MS0 gives Pt$_{2}$Ni$_{2}$CoRu$_{3}$ (I4mm) a N(E) within ~0.2 eV of E$_{F}$ of 1.143 states/eV per atom, a spin polarization ratio near the Fermi energy of -23.38 % and a highest spin magnetic moment among all atomic sites of 1.672 Bohr magnetons.

BEEF-vdW gives MnPtZn$_{2}$ (P4/mmm) (pressurized to 2.5 GPa) a N(E) within ~0.2 eV of E$_{F}$ of 0.547 states/eV per atom, an average Fermi velocity of 5.045 10⁵ m/s, a spin polarization ratio near the Fermi energy of -53.61 % and a highest spin magnetic moment among all atomic sites of 3.551 Bohr magnetons.

rMS-RPBEl predicts that InMgSb (R3m) has a N(E) within ~0.2 eV of E$_{F}$ of 0.333 states/eV per atom.

DFT-PBEsol gives Ir5NiCu4 (P3m1) a N(E) within ~0.2 eV of E$_{F}$ of 1.095 states/eV per atom.

MS-PBEl gives MoCrIr$_{6}$ (P4/mmm) (under uniaxial strain of -1.5% in the [100] direction) a N(E) within ~0.2 eV of E$_{F}$ of 0.571 states/eV per atom, a spin polarization ratio near the Fermi energy of 39.38 % and a highest spin magnetic moment among all atomic sites of 2.296 Bohr magnetons.

DFT-r2SCAN gives Zn$_{3}$NbAu$_{4}$ (P4/mmm) a N(E) within ~0.2 eV of E$_{F}$ of 0.375 states/eV per atom, a shear modulus (VRH average) of 40.82 GPa, a Young's modulus (Voigt–Reuss–Hill average) of 112.2 GPa, a C11 of 180.8 GPa, a C12 of 132.8 GPa and a C13 of 135.5 GPa.

DFT-r2SCAN predicts that MgY$_{2}$Ni$_{4}$Sn$_{3}$ (P$\bar{4}$m2) (lattice fixed to that of MgY$_{2}$Ni$_{4}$Ge$_{3}$) has a N(E) within ~0.2 eV of E$_{F}$ of 0.547 states/eV per atom.

r2SCAN+D4 gives Li3SbS4 (I4/mmm) (remark: doubtful: the average over energy may be far from the value at the Fermi level itself, and can even change the other way) a N(E) within ~0.2 eV of E$_{F}$ of 0.476 states/eV per atom.

OFR2 predicts that PtWS$_{4}$ (R$\bar{3}$m) (lattice fixed to that of PtWSe$_{4}$) has a N(E) within ~0.2 eV of E$_{F}$ of 0.271 states/eV per atom.

DFT-r2SCAN predicts that 1T-PdSe$_{2}$ (under uniaxial strain of +2.4% in the [0001] direction) has a N(E) within ~0.2 eV of E$_{F}$ of 0.364 states/eV per atom, an average Fermi velocity of 4.685 10⁵ m/s, a ΔE vs. the undeformed cell of 1.033 meV per atom and a uniaxial stress (tension positive) of 0.586 GPa.

DFT-r2SCAN predicts that La$_{4}$InGaN$_{2}$ (P$\bar{6}$m2) has a N(E) within ~0.2 eV of E$_{F}$ of 0.937 states/eV per atom, a shear modulus (VRH average) of 11.87 GPa, a Young's modulus (Voigt–Reuss–Hill average) of 33.52 GPa, a C11 of 71.53 GPa, a C12 of 60.43 GPa and a C13 of 52.55 GPa.

DFT (LDA) gives TiMo$_{2}$CrN$_{4}$ (P3m1) a N(E) within ~0.2 eV of E$_{F}$ of 0.489 states/eV per atom.

rVV10 predicts that NiS$_{2}$ (P6$_{3}$mc) (under uniaxial strain of -3.6% in the [11$\bar{2}$0] direction) has a N(E) within ~0.2 eV of E$_{F}$ of 0.381 states/eV per atom, a ΔE vs. the undeformed cell of 9.755 meV per atom and a uniaxial stress (tension positive) of -5.210 GPa.

vdW-DF3-opt1 predicts that Nb$_{2}$VCr (P4/mmm) (lattice fixed to that of Nb$_{2}$VMo) has a N(E) within ~0.2 eV of E$_{F}$ of 1.504 states/eV per atom and an average Fermi velocity of 3.777 10⁵ m/s.

optB86b-vdW gives Rh$_{3}$Li$_{2}$ (R$\bar{3}$m) (lattice fixed to that of Rh$_{3}$Ni$_{2}$) a N(E) within ~0.2 eV of E$_{F}$ of 0.786 states/eV per atom.

r2SCAN-L gives Sc$_{5}$PSe$_{4}$ (I4/m) a N(E) within ~0.2 eV of E$_{F}$ of 0.509 states/eV per atom.

DFT-r2SCAN gives Sr$_{2}$PtCoSi$_{2}$ (P$\bar{4}$m2) (+1.6% equibiaxial strain in (001)) a N(E) within ~0.2 eV of E$_{F}$ of 0.593 states/eV per atom and a direction-averaged in-plane stress σ$_{ip}$ (positive for tension) of 1.347 GPa.

BEEF-vdW predicts that V6Ga2C (I4/mmm) (-0.75% biaxial strain in the (100) plane) (remark: doubtful: the cells may differ in a second way, such as a distortion that only some of them made, so their differences needn't come from the stated change) has a N(E) within ~0.2 eV of E$_{F}$ of 0.793 states/eV per atom.

WC predicts that SnHgSe$_{2}$ (Cm) has a N(E) within ~0.2 eV of E$_{F}$ of 0.229 states/eV per atom and an average Fermi velocity of 5.509 10⁵ m/s.

DFT-HSE06 predicts that a two-dimensional (2D) nanosheet of WNI has a N(E) within ~0.2 eV of E$_{F}$ of 0.241 states/eV per atom.

r2SCAN+rVV10 predicts that Pb$_{3}$Te$_{4}$ (R$\bar{3}$m) has a N(E) within ~0.2 eV of E$_{F}$ of 0.643 states/eV per atom.

r2SCAN-L gives TaRh (P2$_{1}$/m) a N(E) within ~0.2 eV of E$_{F}$ of 0.657 states/eV per atom and an average Fermi velocity of 4.702 10⁵ m/s.

DFT-r2SCAN predicts that Ti$_{4}$RuPt (P4/mmm) has a N(E) within ~0.2 eV of E$_{F}$ of 0.595 states/eV per atom.

DFT-r2SCAN predicts that In$_{2}$Al$_{2}$PSb$_{3}$ (P4mm) has a N(E) within ~0.2 eV of E$_{F}$ of 0.428 states/eV per atom.